DFT results

Task: estimate the LDA result for the (110) surface of B1 BaS (4.4-Å-thick slab).
Answer: calculated E<sub>g</sub> (direct) 2.443 eV
In the lab, bulk BaS (NaCl structure, Fm-3m) shows a smallest direct gap of 3.94 eV (2 K, at X).

Task: estimate the HSE06@PBE result for HfSSe (#12).
Answer: calculated E<sub>g</sub> (direct) 1.437 eV